Calculated properties

Q: What does r2SCAN+rVV10 give for CdTe(110) (F-43m) deposited on HgCdTe2(100) (P-4m2) [zincblende (110)], coincidence cell 4?
A: The interfacial work of separation is 0.18 J m⁻², the smallest atom-to-atom distance between the two slabs is 2.65 Å and the interface dipole barrier is -0.05 eV.

Task: estimate the r2SCAN with HSE06 band edges result for a Li/GaP(110) Schottky contact (remark: this method failed a lab check: a barrier's change between two contacts on one III–V crystal; this method failed a lab check: a barrier's change between two nitrides or other such compounds on Si or Ge).
Answer: ΦBn 0.24 eV and ΦBp 1.99 eV

Q: What does r2SCAN+rVV10 with HSE06 band edges give for monolayer Bi2Se3 on Os(10-10) (remark: the sheet didn't stay whole; this method failed a lab check: a barrier's change between two contacts, against spectra)?
A: The ΦBp is 1.299 eV.

Q: What does r2SCAN+rVV10 with HSE06 band edges give for Ba3V2O8(01-12) (R-3m) grown on La2O3(110) (Ia-3)?
A: The Ev(Ba3V2O8) - Ev(La2O3) is -1.13 eV and the Ec(Ba3V2O8) - Ec(La2O3) is -0.70 eV.

Q: What does dielectric-dependent PBE0 give for the Al0.6La0.4O1.5/4H-SiC insulator-semiconductor interface (remark: a learned potential made the glass)?
A: The computed band-gap energy of the gate insulator is 6.324 eV.

Q: What does HSE06 + SOC give for the SiGe (Ge fraction 0.78125)/Ge interface, pseudomorphic on Ge(001)?
A: The Ec(Ge) - Ec(Si0.21875Ge0.78125) is 0.039 eV, the Ev(Si0.21875Ge0.78125) - Ev(Ge) is -0.136 eV, the computed Eg(Si0.21875Ge0.78125) is 0.813 eV and the computed Eg(Ge) is 0.716 eV.

Q: What does r2SCAN give for a crystalline NbVN2 electrode on ZrO2, with 2 interfacial O atoms per nm² (remark: a learned potential made the glass)?
A: The work function of the separated electrode is 4.659 eV and the unrelaxed work of separation is 3.547 J m⁻².

Q: What does r2SCAN give for a crystalline AgTc electrode on HfO2 (remark: a learned potential made the glass; this method failed its lab check)?
A: The gate electrode EWF is 4.168 eV.

Q: What does r2SCAN+rVV10 with HSE06 band edges give for ZrO2(11-1) (P21/c) grown on InSb(100) (F-43m)?
A: The Ev(ZrO2) - Ev(InSb) is -4.16 eV and the Ec(ZrO2) - Ec(InSb) is 0.96 eV.

Task: estimate the r2SCAN+rVV10 result for Pm-3n Nb3Pt(100) on Fm-3m PaN(100).
Answer: interfacial work of separation 3.63 J m⁻², shortest nearest-neighbour distance across the interface 2.10 Å and Φ(Nb3Pt) − Φ(PaN) 0.96 eV

Q: What does r2SCAN with hybrid band edges give for the Al0.9Ga0.1O1.09N0.27/GaN insulator-semiconductor interface (remark: a learned potential made the glass; this method failed a lab check: barrier for electrons)?
A: The conduction-edge offset (Al0.9Ga0.1O1.09N0.27 relative to GaN) is 1.949 eV.

Task: estimate the r2SCAN result for AgInS2 (I-42d) (remark: a coarse k-mesh leaves it low).
Answer: dielectric constant ε(∞) 6.4

Task: estimate the r2SCAN+rVV10 result for CoSn(20-21) (P6/mmm) deposited on MgTe2(100) (Pa-3) (remark: this method failed a lab check: work of separation).
Answer: interfacial work of separation 1.03 J m⁻²

Task: estimate the r2SCAN+rVV10 result for CaAg(010) (Cmcm) deposited on AlF3(0001) (R-3c) (remark: this method failed a lab check: work of separation).
Answer: interfacial work of separation 1.29 J m⁻²

Q: What does r2SCAN+rVV10 with HSE06 band edges give for SrTiO3(110) (Pm-3m) grown on CaPtF6(01-12) (R-3)?
A: The Ev(SrTiO3) - Ev(CaPtF6) is 1.66 eV and the Ec(SrTiO3) - Ec(CaPtF6) is 0.35 eV.

Q: What does HSE06 with r2SCAN's spin-orbit shift give for MoSTe on MoSeTe?
A: The computed Eg(MoSeTe) is 1.592 eV and the computed Eg(MoSTe) is 1.490 eV.